Within r2SCAN, with a core hole, LaNi2Sb2 (space group I4/mmm) (element: Ni) is found to have a mean E_B(Ni 2p3/2) with the core hole included of 852.35 eV and a largest Ni 2p3/2 core-level shift between any two sites of 0.00 eV.

Within r2SCAN, with a core hole, CuNi2Si6Tb (space group P4/nmm) (element: Ni) is found to have a mean E_B(Ni 2p3/2) with the core hole included of 854.36 eV and a largest Ni 2p3/2 core-level shift between any two sites of 0.27 eV.

Within r2SCAN, with a core hole, LiNi2P2 (space group I4/mmm) (element: Ni) is found to have a mean E_B(Ni 2p3/2) with the core hole included of 852.91 eV and a largest Ni 2p3/2 core-level shift between any two sites of 0.00 eV.

Within r2SCAN, with a core hole, Heusler GeLiNi2 (element: Ni) is found to have a mean E_B(Ni 2p3/2) with the core hole included of 852.34 eV and a largest Ni 2p3/2 core-level shift between any two sites of 0.00 eV.